Computed values

| Compound | Space group | Case | Functional | Remark | Result | experiment |
|---|---|---|---|---|---|---|
| hexagonal Co<sub>6</sub>ZrVGe<sub>5</sub> | P-6m2 | - | DFT-PBEsol | - | E<sub>f</sub> -0.4 eV per atom | - |
| L10 PtPd | P4/mmm | ε<sub>biax</sub> = -1.5% in the (001) plane, all other strains zero | vdW-DF-C09 | without LO-TO splitting | highest optical phonon frequency at Γ 237 cm-1 | - |
| cubic PtFeNi<sub>6</sub> | Fm-3m | - | DFT-PBEsol | - | density of states within about 0.2 eV of the Fermi energy 1.147 states/eV per atom; spin polarization near E<sub>F</sub> -68.24 %; maximum site-projected spin moment 2.966 μB | - |
| HfTi3O8 | P2/m | -1.5% biaxial strain in the (001) plane | DFT-PBEsol | - | V/N 11 Å3/atom | - |
| AgGaSn | I4mm | - | DFT-PBEsol | - | V/N 20 Å3/atom | - |
| trigonal HfCrCN | P3m1 | - | DFT-r2SCAN | - | density of states within about 0.2 eV of the Fermi energy 0.405 states/eV per atom; average Fermi velocity 3.126 10⁵ m/s | - |
| hexagonal Be<sub>2</sub>YN<sub>2</sub>Cl | P-6m2 | ε<sub>biax</sub> = +0.8% in the (0001) plane | PET-OMat-S (machine-learned potential) | - | energy relative to the unstrained structure 1.507 meV atom⁻¹; mean biaxial stress (tension positive) 2.539 GPa | - |
| orthorhombic PtCu | Cmmm | - | PW91 | doubtful | density of states within about 0.2 eV of the Fermi energy 0.450 states/eV per atom | - |
| tetragonal Ag<sub>2</sub>Cu<sub>2</sub>PF | P4mm | - | DFT (LDA) | - | V/N 14 Å3/atom | - |
| 27R-SiC | R3m | - | DFT (LDA) | - | theoretical minimum direct band gap 3.217 eV | SiC (cubic, F-43m): smallest direct gap = 6.0 eV (300 K) |
| MoVS4 | P-6m2 | - | DFT-r2SCAN | - | density of states within about 0.2 eV of the Fermi energy 0.137 states/eV per atom; spin polarization near E<sub>F</sub> -53.14 %; maximum site-projected spin moment 0.917 μB | - |
| monoclinic Au<sub>2</sub>AgInSn<sub>4</sub> | P2/m | - | PET-OMat-S (machine-learned potential) | - | E<sub>f</sub> -0.1 eV per atom | - |